crystal, space group, case, theory, remark, result
the gas-phase ligand exchange TiBr4 + Al(CH3)3 → Ti(CH3)Br3 + Al(CH3)2Br, -, -, transition-state theory with Eckart tunneling on PW6B95-D3(BJ)//ωB97X-D3(BJ), "not checked against measurements; overstated, as the saddle lies below the reactants", "log10 of the rate constant in cm³ molecule⁻¹ s⁻¹ (100 °C, high-pressure limit) -13.6; log10 of the rate constant in cm³ molecule⁻¹ s⁻¹ (200 °C, high-pressure limit) -13.8; log10 of the rate constant in cm³ molecule⁻¹ s⁻¹ (300 °C, high-pressure limit) -13.9; log10 of the rate constant in cm³ molecule⁻¹ s⁻¹ (400 °C, high-pressure limit) -14.0"
"NH₂/H-terminated Si(100)-(2×1) (one of each per dimer, all NH₂ on one side of the row)", -, "etch step (*Si)2(*SiH)Si(NH2) + H2O(g) → (*Si)2(*SiH)Si(OH) + NH3(g) (H2O replacing NH2), simulation cell of 1.18 nm²", transition-state theory on HSE06-D3(BJ)//r2SCAN+rVV10, r2SCAN+rVV10 missed its lab check on barriers, "log10 of the rate of crossing the barrier in s⁻¹ (from the gas at 1 Torr, per free site, 25 °C) -7.6; log10 of the rate of crossing the barrier in s⁻¹ (from the gas at 1 Torr, per free site, 250 °C) -3.8; log10 of the rate of crossing the barrier in s⁻¹ (from the gas at 1 Torr, per free site, 600 °C) -1.7; log10 of the rate constant of crossing the barrier in s⁻¹ (from the adsorbed state, 25 °C) -5.3; log10 of the rate constant of crossing the barrier in s⁻¹ (from the adsorbed state, 250 °C) 1.7; log10 of the rate constant of crossing the barrier in s⁻¹ (from the adsorbed state, 600 °C) 5.4"
non-crystalline In–Ga–Zn oxide with [In]:[Ga]:[Zn] = 1:4:1, -, "O atom (bonded to 1 In and 2 Ga; 3.40 Å from the defect) at interstitial H (charge +1; as a hydroxyl; nearest metals Ga at 2.5 Å, Zn at 2.5 Å, In at 3.0 Å, Ga at 3.4 Å and In at 3.4 Å)", HSE06 on r2SCAN geometries, such values missed their lab check; a learned potential made the glass, quadrupole coupling C_Q of ¹⁷O 4.61 MHz
hexagonal GaN, "P6₃mc, No. 186", "1/3[1-100](0001) slip, slip between the narrowly spaced planes (glide set), biaxial in-plane strain of +2%", r2SCAN, -, slip vector length 1.875 Å
"dried a-SiO₂ with strained, exposed Si sites and 1.4 free OH/nm²", -, "reaction HfCl4 → HfCl3* + Cl* at a full inhibitor layer of aniline (bound by aniline → C6H6N* + H*; 1.4 per nm²), less one molecule per cell,, A = 1.45 nm² per cell", r2SCAN+rVV10, one patch of a glass that a learned potential made; the slab has a lower form, reacting Hf-O distance at the transition state 2.06 Å; reacting Cl-Si distance at the transition state 3.07 Å; reacting Hf-Cl distance at the transition state 2.48 Å; reacting O-Si distance at the transition state 3.19 Å
amorphous Si₃N₄ with 4.3×10¹⁴ cm⁻² NH₂ and 4.3×10¹⁴ cm⁻² NH, -, "reaction N-H* + MoO2Cl2 → N-MoO2Cl* + HCl at a full inhibitor layer of CF3C2H4SH (bound by CF3C2H4SH + NH2* → C3H4SF3* + NH3; 3.4 per nm²), A = 1.16 nm² per cell", optB88-vdW//r2SCAN+rVV10, not checked against measurements; its edge-sharing tetrahedra may be unusually reactive; one patch of a glass that a learned potential made; the slab has a lower form, reaction energy (from the separated reactants to the adsorbed products) 0.64 eV
uncovered Cu(111) substrate, -, "one impact of a neutral 25 eV Cl atom, projectile launched perpendicular to the surface, aimed to miss one top-layer copper atom by 0.71 Å and another by 1.90 Å, 0 K target, depths taken from the highest host atom, negative above it", r2SCAN molecular dynamics, "one trajectory, not a mean", gain in potential energy (at 37 fs) 6.19 eV; gain in potential energy (at 48.5 fs) 3.70 eV; gain in potential energy (at 70.6 fs) 9.14 eV; gain in potential energy (at 94.6 fs) 11.92 eV; gain in potential energy (at 107.4 fs) 12.92 eV; gain in potential energy (at 134.7 fs) 13.58 eV
a vacancy of N in free-standing monolayer ZrNCl (β), -, -, rev-vdW-DF2, depends on the cell's size; not checked against measurements, formation energy when neutral (from N2 gas) 3.14 eV
SiH2(NHtBu)2 adsorbed on amorphous Al2O3 with 7.2 OH per nm², -, "adsorbed as the whole molecule, 0.45 per square nanometre", HSE06-D3//r2SCAN+rVV10, "not checked against measurements; one small patch, and a learned potential made the glass; the surface is metastable, as it has a lower form", adsorption energy (negative if bound) -1.32 eV
a Si dangling bond (backed by two Si and one Ge) near the interface of HfO2/SiO2 on Si0.75Ge0.25(001) strained to Si, -, "0.5 Å into the Si0.75Ge0.25 from interface 1, the upper (001) face of Si0.75Ge0.25 against SiO2", HSE06, one site in one model; this method failed its lab check on Si and SiC, transition level above valence band of Si0.75Ge0.25 (0/-1) 0.57 eV; transition level below conduction band of Si0.75Ge0.25 (0/-1) 0.34 eV; transition level above valence band of amorphous SiO2 (0/-1) 4.79 eV; transition level below conduction band of amorphous SiO2 (0/-1) 2.69 eV; transition level above valence band of amorphous HfO2 (0/-1) 4.02 eV; transition level below conduction band of amorphous HfO2 (0/-1) 1.53 eV
a-HfO₂ with 6.7 F/nm², -, "reaction Hf* + 4 F* + 2 Sn(acac)2(g) → Hf vacancy + HfF2(acac)2(g) + 2 SnF(acac)(g) at a top Hf atom (originally bonded to 5 F and 1 O), surface area of 1.19 nm² per cell", rev-vdW-DF2//r2SCAN+rVV10, "r2SCAN+rVV10 missed its lab check on which materials etch; one patch of a glass that a learned potential made; the surface is metastable, as it has a lower form", overall reaction energy per atom removed 2.53 eV
"N atom transfer from adsorbed CH₃N to the Si-terminated CoSi₂(111) surface, leaving CH₃*", -, -, rev-vdW-DF2, not checked against measurements; the surface itself rearranges, reaction energy (each species adsorbed separately) 0.26 eV
cubic AlNi, "Pm-3m, No. 221", "tensile loading in the [111] direction, uniaxial stress state", r2SCAN, past the first instability in r2SCAN, strain energy (at 30% tensile strain) 418.2 meV/atom
regular O site near the interface between amorphous InGa₃Zn₂O₈ and amorphous HfO₂ on top of it, -, "0.1 Å into the amorphous HfO2 from interface 2, total charge +1, reaction: O-H → H on another O, sought towards the channel's middle", r2SCAN + transition-state theory with a kT/h prefactor, one path at one site in one model; not checked against measurements, log10 of the zero-point-corrected reverse rate per second (at 125 °C) 7.4; log10 of the zero-point-corrected reverse rate per second (at 400 °C) 9.9
S at the Σ7 (21-30)[0001] symmetric tilt grain boundary in hcp Ru, -, one solute atom per 0.61 nm², RPBE, the same calculation in r2SCAN missed its lab check, segregation energy from a substitutional site in bulk Ru (negative if bound) (most stable site) -2.24 eV
RhCl(CO)(ads) on CO-precovered Rh(111) with a CO areal density of 6.0 × 10^14 cm⁻², -, in-plane cell area 1.01 nm², r2SCAN+rVV10//rev-vdW-DF2, the same calculation in rev-vdW-DF2 missed its lab check on clean surfaces; the slab's lower magnetic state isn't used, "formation energy (against Rh(s), CH4(g), H2O(g), HCl(g) and H2(g)) 0.68 eV; change in adsorption energy from the clean surface (positive if weaker) 0.31 eV"
zinc-blende Si₀.₅Ge₀.₅, -, "F–H complex (Fᵢ–Hᵢ), an ordered alloy, charge 0, C3v symmetry, atom: the defect's F, with 1 Si as neighbours", r2SCAN, -, "on-site force constant (stiffest axis, with all other atoms held) 17.5 eV/Å²; on-site force constant (middle axis, with all other atoms held) 4.95 eV/Å²; on-site force constant (softest axis, with all other atoms held) 4.93 eV/Å²"
missing O atom near the interface of a Si₄O₅N₂ film on Si(001), -, "a-Si₄O₅N₂ side, 2.8 Å from interface 1, site with 2 Si nearest neighbors", TASK, one site in one model; shallow levels aren't counted; includes a wider rearrangement of the stack, stable charge across the gap of Si 0.00 e
ZnCl₂ adsorbed on the clean β-Ga₂O₃(010) surface, -, "adsorbed as the whole molecule, 0.73 per square nanometre", rev-vdW-DF2//r2SCAN+rVV10, "not checked against measurements; the surface is metastable, as it has a lower form; at best metastable, as a reacted form is lower in r2SCAN+rVV10", adsorption energy (negative if bound) -2.50 eV
tetragonal AlRe₂, "I4/mmm, No. 139", Al_Re–V_Re defect complex, RPBE, the same calculation in r2SCAN missed its lab check on diffusion in compounds, "migration barrier (in the basal plane) 2.23 eV; activation energy of diffusion, formation plus migration (in the basal plane, stoichiometric crystal at 300 °C) 5.04 eV"
gas-phase reaction Sn(NEt2)4 → SnH(NEt2)3 + EtN=CHMe, -, -, ωB97M(2)//PBE0-D3(BJ), not checked against measurements, reaction enthalpy at 298 K 78.4 kJ/mol
amorphous In-Zn-O with In:Zn = 1:1, -, "O atom (bonded to 2 In and 1 Zn; to 2 In and 2 Zn without the defect; 2.16 Å from the defect) at an O vacancy (charge +2; the missing O was bonded to 3 In; nearest metals In at 1.9 Å, In at 2.1 Å, In at 2.6 Å, Zn at 2.9 Å and Zn at 3.3 Å)", r2SCAN, such values missed their lab check; a learned potential made the glass, quadrupole coupling C_Q of ¹⁷O 5.62 MHz; field-gradient asymmetry η 0.23
SiCl₂N(CH₃)₂ adsorbed on the Si-terminated C54 TiSi₂(111) surface, -, -, rev-vdW-DF2, -, shortest bond from adsorbate N to surface Si 1.98 Å; shortest bond from adsorbate Si to surface Ti 2.55 Å; shortest bond from adsorbate Si to surface Si 2.77 Å; longest C-N bond length within the adsorbate 1.49 Å; N-Si bond length within the adsorbate 1.92 Å; longest Si-Cl bond length within the adsorbate 2.12 Å
gas-phase dissociation GeCl3(OEt)⁺ → GeCl3 + OEt⁺ (rearranged), -, -, ωB97M-V//ωB97X-D3(BJ), not checked against measurements; the ion is at best metastable, dissociation energy at 0 K -0.20 eV
the gas-phase dissociative electron attachment e⁻ + IrHCl2 → IrCl2 + H⁻, -, -, PBE0-D3(BJ)//ωB97X-D3(BJ), not checked against measurements, thermochemical threshold energy at 0 K 2.11 eV
rock salt Al0.67Sc0.33N with B on 2.08% of the cation sites, -, "stress-free, one quasi-random Al31Sc16BN48 cell", r2SCAN, not checked against measurements, lattice constant a 4.223 Å
gas-phase dissociative ionization e⁻ + ZnH(NEt2) → ZnH + NEt2⁺ (rearranged) + 2 e⁻, -, -, B2GP-PLYP-D3(BJ)//ωB97X-D3(BJ), not checked against measurements, thermochemical threshold energy at 0 K 8.17 eV
"Mg-doped layered hexagonal ZnO (50% of cation sites, layers held flat)", -, "0% biaxial strain relative to the wurtzite phase's (0001) plane, one Zn₂₄Mg₂₄O₄₈ SQS cell", HSE06 on r2SCAN+rVV10 geometries, not checked against measurements, highest filled level relative to the wurtzite film's (aligned at the anions) 0.21 eV; lowest empty level relative to the wurtzite film's (aligned at the anions) 0.58 eV
AlH₂[MeC(NMe)2] on IrAl(110) with Al/Ir termination, -, "Me-amd: N,N'-dimethylacetamidinate", r2SCAN+rVV10//rev-vdW-DF2, the same calculation in rev-vdW-DF2 missed its lab check on binding energies; a bond is so stretched that an adsorbate may be little more than its pieces, harmonic free energy of adsorption at 10 Pa (200 °C) -3.16 eV; harmonic free energy of adsorption at 10 Pa (300 °C) -2.89 eV; harmonic free energy of adsorption at 10 Pa (400 °C) -2.62 eV
amorphous form of InGaZnO₄, -, nearest metal to an H on metal at an O vacancy holding two H (charge +2), HSE06 ΔSCF on r2SCAN geometries, "not checked against measurements; a learned potential made the glass; without the cell's charged background, about 0.2 eV higher per unit of positive charge; some sites include a lasting rearrangement of the glass", "core-level Ga 2p binding-energy shift (relative to its element's mean in the defect-free film, mean over 6 sites where that is Ga) 0.36 eV; core-level Ga 2p binding-energy shift (relative to its element's mean in the defect-free film, lowest of 6 sites where that is Ga) 0.10 eV; core-level Ga 2p binding-energy shift (relative to its element's mean in the defect-free film, highest of 6 sites where that is Ga) 0.76 eV; core-level Zn 2p binding-energy shift (relative to its element's mean in the defect-free film, mean over 5 sites where that is Zn) 0.60 eV; core-level Zn 2p binding-energy shift (relative to its element's mean in the defect-free film, lowest of 5 sites where that is Zn) 0.16 eV; core-level Zn 2p binding-energy shift (relative to its element's mean in the defect-free film, highest of 5 sites where that is Zn) 1.38 eV"
reaction Ru(dmbd)* → Ru(CH3C(CH)C(CH2)CH3)* + H* on Ru/Si-terminated CsCl-type RuSi(110), -, "dmbd: 2,3-dimethylbutadiene", RPBE//rev-vdW-DF2, this method puts whole depositions too far uphill, reaction energy (each species adsorbed separately) 0.80 eV
tetragonal ordered Ge₀.₂₅Si₀.₇₅, "P-4m2, No. 115", "interstitial B (Bᵢ), ordered phase of the alloy", r2SCAN, "the guest may have taken a host atom's site; this charge state isn't settled; may be far off, from a poor partition", Bader charge of the B atom (defect charge +1) -1.47 e